r2SCAN+rVV10 predicts that the point defect Pd_S in GaS (R-3m) (sublattice concentration 1/14) has a substitution energy of 2.15 eV. PET-OMAD-S (machine-learned potential) predicts that Nb substituting for Rh in PdRhSe3 (R-3) (1 in 6) has a substitution energy of -0.32 eV. vdW-DF predicts that the point defect Mo_Si in stannite Cu2HgSiTe4 (I-42m) (sublattice concentration 1/5) has a substitution energy of 1.21 eV. r2SCAN predicts that the point defect Sr_Yb in MgYbGa4 (P-6m2) (sublattice concentration 1/6) (remark: doubtful) has a substitution energy of 0.65 eV. HSE06 predicts that the point defect Ni_Cu in Y2PdCuAl4 (Amm2) (sublattice concentration 1/4) has a substitution energy of -0.74 eV. MACE-MPA-0+D3(BJ) (machine-learned potential) predicts that Bi substituting for Te (next to 1 Hg and 3 Zn) in HgZnSTe (P2) (1 in 6) has a substitution energy of 1.03 eV. BLYP predicts that Sb substituting for Cr in C15 NbCr2 (Fd-3m) (1 in 16) (remark: doubtful: it includes the strain energy of another functional's geometry) has a substitution energy of 0.67 eV. rev-vdW-DF2 gives the point defect Cl_S (next to 3 Sn) in HfSn3S2Se6 (Pm) (sublattice concentration 1/8) a substitution energy of -1.14 eV.